{"compound": "MgZnCl4", "space_group": "C2/m", "system": "sheet, 2 layers", "method": "HSE06@PBE", "electron affinity [eV]": 2.98}